Simulation summary

ZrSiO4 in I41/amd, temperature: 300 / DFT-r2SCAN / lattice thermal conductivity along the most conductive direction at 300 K (BTE, r2SCAN): 24.14 W/(m K) / average LTC at 300 K excluding isotope scattering, from r2SCAN Boltzmann transport calculations: 21.93 W/(m K) / relative weight of four-phonon processes in the scattering of heat-conducting phonons at 300 K (r2SCAN Boltzmann transport): 3.7 % / r2SCAN BTE mean free path Λ50 at 50% thermal conductivity accumulation at 300 K: 54.8 nm / a-axis lattice thermal conductivity at 300 K (r2SCAN, phonon BTE): 20.20 W/(m K) / component of the lattice thermal conductivity tensor along b at 300 K (DFT-r2SCAN, BTE): 20.20 W/(m K); vs measured: thermal conductivity = 0.0401 W/(cm K) (zircon, single crystal, in the basal plane, 318.7 K, natural crystal with some impurity)
ZnAlON in I212121 / r2SCANh (remark: without LO-TO splitting) / highest phonon wavenumber at q = 0 (without LO–TO splitting): 795 cm^-1
CaHf3S6 in I41/amd / r2SCAN+rVV10 / compression modulus: 66 GPa
Zr3AlC2 MAX phase / DFT-r2SCAN / volume per atom: 16.0 Å³/atom
Ta2NbB2 in Cmmm / DFT-r2SCAN / signed spin polarisation of the current (majority +, minority −): 0.00 % / minimum plasma frequency over all directions: 3.72 eV / largest plasma energy ħω_p along any direction: 5.59 eV / ρλ product: 12.9 10⁻¹⁶ Ω m² / ρλ figure of merit along the optimum axis: 9.3 10⁻¹⁶ Ω m² / resistivity times electron mean free path along the axis where the product is largest: 22.5 10⁻¹⁶ Ω m²
Na4GaVO4 in R-3m / r2SCAN, for the best-conducting or the mean polarisation / energy of the lowest-lying plasmon mode for the most conducting or the mean polarization: 2.34 eV
Ba4PtBi2(211) slab in I-42d / r2SCAN+rVV10 (remark: perhaps lowered by a distortion) / surface energy γ: 0.55 J m-2
Ta9VO25 in I-4 / a calculation of effective masses (r2SCAN on HSE06's structure, without spin-orbit coupling) / splitting between the top two valence bands at the VBM: 0.14 eV
Ag2ZnPtO4 in P2/m / DFT-HSE06 / E_f: -0.64 eV atom⁻¹
Tc7H in R-3 / DFT-r2SCAN / E_f: 0.07 eV atom⁻¹
CsBi in P212121, temperature: 300 / Boltzmann equation in r2SCAN+rVV10 / κl,avg (300 K, phonon BTE, r2SCAN): 0.23 W/(m K) / minimum over directions of the lattice thermal conductivity κl at 300 K from r2SCAN Boltzmann transport: 0.17 W/(m K) / lattice thermal conductivity anisotropy ratio κ_max/κ_min at 300 K (BTE, r2SCAN): 1.81 / mean fractional phonon linewidth ⟨Γ/ω⟩ at T = 300 K from vdW-corrected r²SCAN: 4.6 % / relative coherence contribution to the lattice thermal conductivity at 300 K (dispersion-corrected r2SCAN): 29 %
Cu7Be6 in R-3m / DFT-PBEsol / ωln: 27.6 meV / London magnetic penetration depth of the defect-free crystal: 50 nm / clean-limit coherence length: 904 nm / λep⟨(ħω)²⟩: 656 meV²
LiCaLuMg13Se15S in R3m / DFT-r2SCAN / theoretical smallest direct gap: 0.85 eV
TiV3O8 in P1 / r2SCAN+U / ρ: 3.92 g/cm3 / energy relative to competing phases: 23 meV per atom
Pb4SbP3 in P-3 / DFT-HSE06 / theoretical band gap: 0.83 eV
Na2Sn2Br3Cl3 in R3 / DFT-r2SCAN / r2SCAN high-frequency relative permittivity: 3.63
zircon-type ScAsO4 in I41/amd / DFT-r2SCAN / volume per atom: 11.5 Å³/atom
NiPtO4 in Cmmm / r2SCAN+U / E_f: -0.74 eV atom⁻¹
Eu2HoTaO6 in P21/c / DFT-r2SCAN (remark: without scattering by spins) / a-axis lattice thermal conductivity at 300 K (r2SCAN, phonon BTE): 3.71 W/(m K) / component of the lattice thermal conductivity tensor along b at 300 K (DFT-r2SCAN, BTE): 4.01 W/(m K) / κL along c at 300 K (r2SCAN-BTE): 4.12 W/(m K) / average LTC at 300 K excluding isotope scattering, from r2SCAN Boltzmann transport calculations: 3.97 W/(m K) / lattice thermal conductivity along the most conductive direction at 300 K (BTE, r2SCAN): 4.18 W/(m K)
KZnGa3P4 in R3m, temperature: 300 / Boltzmann equation in PET-MAD, on a structure that the potential relaxed and DFT didn't / average phonon thermal conductivity at 300 K from Boltzmann transport with an ML potential: 7.94 W/(m K) / largest principal value of the lattice thermal conductivity tensor at 300 K (machine learning interatomic potential, phonon BTE): 11.04 W/(m K) / phonon thermal conductivity κph in the direction where it is lowest, from the Boltzmann equation with an ML potential at 300 K: 1.74 W/(m K) / ratio of maximum to minimum directional lattice thermal conductivity at 300 K from the Boltzmann transport equation with a machine learning interatomic potential: 6.34 / isotopically pure mean κL at 300 K (MLIP, BTE): 8.29 W/(m K) / avg. phonon linewidth/frequency (300 K, BTE, ML potential): 1.02 %
ReTcB4 in Pmmn, spin-orbit: if heavy / the bands' velocities (r2SCAN, with PBEsol's spin-orbit correction) / ħω_p (r2SCAN, incl. any SOC correction): 5.55 eV
ordered Sn0.5Ge0.5O2 in Cmmm / DFT-HSE06 / theoretical band gap: 3.05 eV
calcium polonide in P63/mmc / DFT-HSE06 / theoretical smallest direct gap: 2.40 eV
ordered Hg0.5Zn0.5Te in I-42d / DFT-r2SCAN / volume per atom: 31.7 Å³/atom
rhodium ditelluride in Pnma / DFT-r2SCAN / r.m.s. velocity on the Fermi surface: 3.35 10⁵ m/s / unscreened plasma frequency along a: 2.92 eV / plasma frequency along the b axis: 1.92 eV / intraband plasma frequency for c-axis polarisation: 1.29 eV
HgCd2SeS2 in Imm2 / r2SCAN+rVV10 / net magnetization: 0.00 μ_B/atom
TiRuP4 in P2/m / DFT-HSE06 / volume per atom: 15.3 Å³/atom
Cs16HgZn4P8 in R-3m / DFT-HSE06 / E_f: -0.39 eV atom⁻¹
ZnBe2O3 in I-4m2 / DFT-r2SCAN / E_f: -2.44 eV atom⁻¹
silicon monosulfide(001) slab in Pnma / r2SCAN+D4 / surface energy γ: 0.11 J m-2
MnNiSn in Cmcm / DFT-r2SCAN / volume per atom: 15.3 Å³/atom
AuAlSiTe4 in I-4 / HSE06+D3 / theoretical smallest direct gap: 1.17 eV / ρ: 6.39 g/cm3 / energy relative to competing phases: 65 meV per atom